Simulation summary

Crystal	Symmetry	Case	Theory	Remark	Result
zinc-blende BN	-	point defect Si_B, net spin 0 μB at charge +1 and 1 μB at charge 0	DD-r²SCAN	one charge is never the lowest (negative U); such values missed their lab check	Franck-Condon photoionization energy for electron release from charge 0 1.26 eV; classical (Franck-Condon) emission energy for radiative hole capture at charge 0 5.42 eV
HfZrO4	Pc	Al on Zr's site next to interstitial H, net spin 0 μB at charge 0 and 1 μB at charge -1	DD-r²SCAN	one charge is never the lowest (negative U); such values missed their lab check	Franck-Condon photoionization energy for electron release from charge -1 1.69 eV
beta-Ga₂O₃	-	point defect Au_Ga, on the Ga site with 6 O neighbours at a mean 2.00 Å, net spin 0 μB at charge +2 and 1 μB at charge +1	r2SCAN	the host also self-traps holes; such energies were too low in their lab check	vertical excitation energy from the VBM to the defect level, initial charge state +2 1.81 eV
A-La₂O₃	-	point defect C_La, net spin 1 μB at charge -2 and 2 μB at charge -3, in a metastable form at charge -3	DD-r²SCAN	it has rearranged away from the named sites; one charge is never the lowest (negative U); the same atoms are lower as another defect; such values missed their lab check	Franck-Condon photoionization energy for electron release from charge -3 1.77 eV
bixbyite In2O3	Ia-3	Zn on In's site, on the In site with 6 O neighbours at a mean 2.19 Å, net spin 2 μB at charge +1 and 1 μB at charge 0	HSE06	the same atoms are lower as another defect; the host also self-traps holes; such energies were too low in their lab check	vertical excitation energy from the VBM to the defect level, initial charge state +1 1.67 eV
low quartz (SiO₂)	-	point defect Bᵢ, net spin 0 μB at charge -1 and 1 μB at charge -2, in a metastable form at charge -2	r2SCAN	such energies were too low in their lab check	Franck-Condon photoionization energy for electron release from charge -2 1.30 eV; classical (Franck-Condon) emission energy for radiative hole capture at charge -2 5.30 eV
baddeleyite (ZrO₂)	-	point defect Tc_Zr, net spin 1 μB at charge -2 and 2 μB at charge -3	DD-r²SCAN	the spin is unsure; a lower electronic state was found; one charge is never the lowest (negative U); such values missed their lab check	Franck-Condon photoionization energy for electron release from charge -3 2.40 eV
rutile (TiO₂)	-	point defect W_Ti, net spin 1 μB at charge +1 and 2 μB at charge 0	DD-r²SCAN	depends on the cell's size; such values missed their lab check	Franck-Condon photoionization energy for electron release from charge 0 1.17 eV
C	Fd-3m	Ti on C's site, net spin 0 μB at charge 0 and 1 μB at charge -1	r2SCAN	such energies were too low in their lab check	Franck-Condon photoionization energy for electron release from charge -1 0.77 eV; classical (Franck-Condon) emission energy for radiative hole capture at charge -1 3.59 eV
4H-SiC	-	(As_Si + P_C) complex, on the hexagonal site of C and the quasi-cubic site of Si, net spin 0 μB at charge +2 and 1 μB at charge +1, in a metastable form at charge +2	DD-r²SCAN	the same atoms are lower as another defect; one charge is never the lowest (negative U); the pair isn't bound at some charges; such values missed their lab check	Franck-Condon photoionization energy for electron release from charge +1 1.66 eV; classical (Franck-Condon) emission energy for radiative hole capture at charge +1 1.85 eV
diamond cubic Si	Fd-3m	N on Si's site next to interstitial O, net spin 1 μB at charge 0 and 0 μB at charge -1	HISS	such values missed their lab check	Franck-Condon photoionization energy for electron release from charge -1 0.46 eV; classical (Franck-Condon) emission energy for radiative hole capture at charge -1 0.96 eV
monoclinic HfO₂	-	(Si_Hf + W_Hf) complex, net spin 1 μB at charge -1 and 2 μB at charge -2, in a metastable form at charge -1	r2SCAN	may be a broken-symmetry spin state; such energies were too low in their lab check	Franck-Condon photoionization energy for electron release from charge -2 1.74 eV
α-Al2O3	R-3c	F on O's site, net spin 0 μB at charge +1 and 1 μB at charge 0	DD-r²SCAN	one charge is never the lowest (negative U); such values missed their lab check	Franck-Condon photoionization energy for electron release from charge 0 3.77 eV; classical (Franck-Condon) emission energy for radiative hole capture at charge 0 6.38 eV
zircon (ZrSiO₄)	-	point defect V_Zr, net spin 0 μB at charge -2 and 1 μB at charge -3	DD-r²SCAN	a lower electronic state was found; one charge is never the lowest (negative U); such values missed their lab check	vertical excitation energy from the VBM to the defect level, initial charge state -2 7.63 eV
beta-Si₃N₄	-	(Ge_Si + Hf_Si) complex, net spin 1 μB at charge -1 and 0 μB at charge -2, in a metastable form at charge -2	DD-r²SCAN	one charge is never the lowest (negative U); such values missed their lab check	Franck-Condon photoionization energy for electron release from charge -2 2.86 eV; classical (Franck-Condon) emission energy for radiative hole capture at charge -2 4.09 eV
wurtzite AlN	P63mc	Tc on Al's site, net spin 5 μB at charge -1 and 4 μB at charge -2	HSE06	such energies were too low in their lab check	Franck-Condon photoionization energy for electron release from charge -2 1.29 eV; classical (Franck-Condon) emission energy for radiative hole capture at charge -2 4.30 eV